Computed values

* clean TiN(100) surface, reaction RuCpEt(CO)2 → Ru(C5H5)Et(CO)* + CO* (RuCpEt(CO)2 = dicarbonyl(cyclopentadienyl)(ethyl)ruthenium) at a full inhibitor layer of aniline (bound by aniline → C6H6N* + ½ H2; 4.5 per nm²), less one molecule per cell,, lateral cell area: 1.78 nm²: optB88-vdW//r²SCAN+rVV10 (remark: not checked against measurements; from a constrained structure, not a true saddle) transition-state energy (relative to the separated reactants) 1.12 eV, activation barrier (from the adsorbed state) 2.12 eV, shift of the transition-state energy by the inhibitor (inhibited less uninhibited surface, each at its best site) 1.62 eV
* amorphous InGaZnO4 with 6.9×10¹⁴ OH/cm², reaction [C6H5N]H* + Ru(EtCp)2 → [C6H5N]Ru(EtCp)* + EtCpH (Ru(EtCp)2 = bis(ethylcyclopentadienyl)ruthenium) at a full inhibitor layer of aniline (bound by aniline + OH* → C6H6N* + H2O; 4.3 per nm²), less one molecule per cell,, lateral cell area: 1.16 nm²: optB88-vdW//r²SCAN+rVV10 (remark: not checked against measurements; one patch of a glass that a learned potential made; the slab has a lower form) reaction energy (from the separated reactants to the adsorbed products) 1.91 eV, reaction energy (from the separated reactants to the separated products) 2.33 eV
* hydroxylated wurtzite ZnO(0001), with 5.6 bridging OH per nm², reaction [C4H9S]* + Ru(EtCp)2 → EtCp* + [C4H9S]Ru(EtCp) (Ru(EtCp)2 = bis(ethylcyclopentadienyl)ruthenium) at a full inhibitor layer of butanethiol (bound by BuSH + OH* → C4H9S* + H2O; 5.5 per nm²), less one molecule per cell,, 1.44 nm² cell: rev-vdW-DF2//r²SCAN+rVV10 (remark: not checked against measurements; from a constrained structure, not a true saddle; the polar slab has an unscreened field) transition-state energy (relative to the separated reactants) 5.26 eV, activation barrier (from the adsorbed state) 5.77 eV
* amorphous Al2O3 with 7.2 OH per nm², H2 adsorbed on a full inhibitor layer of butyltrihydroxysilane (bound by Si(nBu)(OH)3 + OH* → SiC4H11O3* + H2O; 3.6 per nm²), 1.11 nm² cell: r²SCAN+rVV10 (remark: one patch of a glass that a learned potential made; the slab has a lower form) change in the cell's dipole moment on adsorption (positive if its positive end points outward) 0.00 e Å, zero-point correction to the adsorption energy 0.04 eV, harmonic entropy of adsorption (250 °C, 1 bar) -60 J/(mol K)